Computed values

Compound; Symmetry; System; Theory; Remark; CBM effective mass [m0]; lab value
zinc-blende aluminum arsenide; No. 216; -; DFT-PBE; -; 0.32; electron mass 0.35 m_e (zincblende, X minimum)
H2CaCdO2Cl2; No. 156; (1+1) SL; DFT-PBE; -; 0.47; -
RbNaH2O2; No. 6; -; RPBE; -; 0.55; -
Li2Zn3Te4; No. 215; -; DFT-PBE; -; 0.12; -
lithium bismuthate (LiBiO3); No. 167; -; DFT-PBE; -; 0.53; -
K4Cl2IBr; No. 10; (1+1) SL; DFT-r2SCAN; -; 0.39; -
ZnCdTe2; No. 156; (1+1) SL; DFT-PBEsol; -; 0.06; -
PdBrCl; No. 9; (1+1) SL; rev-vdW-DF2; -; 0.65; -
NaLiBi2Te4; No. 119; (1+1) SL; DFT-PBEsol; -; 0.06; -
ZrSnSSe3; No. 156; (1+1) SL; DFT (LDA); doubtful: the gap is so narrow that the bands may be inverted; 0.38; -
Al3PSbAs; Pmm2; 1 + 1 superlattice; PBE+D3(BJ); -; 0.24; -
HfZrSn2S4Se4; No. 156; (2+2) SL; DFT (LDA); -; 0.53; -
In2GaAlAs2P2; No. 25; (2+2) SL; DFT (LDA); -; 0.07; -
CsRbBr2; No. 123; (3+3) SL; DFT-r2SCAN; -; 0.36; -
CdMg3Se4; No. 8; -; WC; -; 0.16; -
Mg2Zn2S2SeTe; No. 1; (2+2) SL; DFT-PBE; -; 0.18; -
cubic barium titanium oxide; No. 221; -; GLLB-SC; -; 0.77; BaTiO3 (P4mm): electron mass 6.5 m_e
rock-salt cesium chloride; No. 225; -; DFT-r2SCAN; -; 0.42; -
LaScLu2O6; P3m1; 2 + 2 superlattice; DFT-PBE; -; 1.93; -
Si2N2O; Cmc21; -; DFT-PBE; -; 0.45; -
hafnium tetrachloride (HfCl4); No. 13; -; r²SCAN+D3(BJ); -; 2.54; -
SnGeSi2O8; Pm; 1 + 1 superlattice; DFT-PBE; -; 0.33; -
MgSn2Br6; No. 162; -; DFT (LDA); -; 0.34; -
Ge2N2O; No. 36; -; PBE+D3(BJ); -; 0.33; -
rock-salt calcium selenide; No. 225; -; DFT-PBEsol; -; 0.38; -
HfSi2C3; No. 186; -; DFT (LDA); -; 0.61; -
LaLuTa2O8; No. 2; (2+2) SL; DFT-PBE; doubtful; 1.64; -
Ti2Ni2SiGe; No. 160; (1+1) SL; RPBE; -; 0.91; -
GaAlAs2; Cm; -; DFT-PBE; -; 0.08; -
CdHg2Zn3S6; No. 8; -; DFT-r2SCAN; -; 0.13; -
CuAu-ordered AlGaN2; P-4m2; 1 + 1 superlattice; DFT-PBE; -; 0.23; -
Mg2Zn2S3Se; No. 8; (2+2) SL; DFT-PBE; -; 0.20; -